{"compound": "the reaction CHNH2* → NH2* + CH* on Si-terminated MnP-type RhSi(011) (axes b < a < c)", "method": "rev-vdW-DF2", "d(C–N) at the transition state for the bond being cleaved [angstrom]": 2.29, "ν_imag of the transition state (magnitude, slab frozen) [1/cm]": 306, "total net Bader charge of the adsorbed species in the TS geometry [e]": -1.29, "ΔE_ZPE‡ for the forward reaction [eV]": -0.09}
{"compound": "CH3NC(CH3)N_ads → CH3CNCH3_ads + N_ads step on the Ru/Si-terminated surface of CsCl-type RuSi(110)", "method": "rev-vdW-DF2", "d(C–N) at the transition state for the bond being cleaved [angstrom]": 1.94, "ν_imag of the transition state (magnitude, slab frozen) [1/cm]": 217, "total net Bader charge of the adsorbed species in the TS geometry [e]": -1.83, "ΔE_ZPE‡ for the forward reaction [eV]": -0.06}